Simulation summary

gaseous YBr3⁻, doublet, anion of: yttrium tribromide by ωB97X-D3(BJ) → Y-Br distance (center to ligand) 2.655 Å, Br-Y-Br angle 117 degrees